DFT results

When an N atom (bonded to 2 H and C, and to Ru of the surface) of intact adsorbed BuNH2 on Ru(0001), with a full layer of H in fcc hollows (coverage 0.99 per nm²) is calculated with r2SCAN on r2SCAN+rVV10 geometries, the Bader charge of N (ground state) is -1.17 e, the Bader charge of N (with the core hole, counting its charge) is -1.24 e and the adsorbate's gain of Bader electrons with the core hole (which overstates the charge transfer) is 0.37. We ran DFT-r2SCAN on the C_Si-P_Si associate in β-Si3N4 (charge +1) and found that its Bader charge of N (one atom 3.3 Å from the defect's centre) is -2.26 e, its Bader charge of Si (one atom 3.4 Å from the defect's centre) is 3.08 e and its Bader charge of Si (mean over 2 atoms 4.2 Å from the defect's centre) is 3.07 e.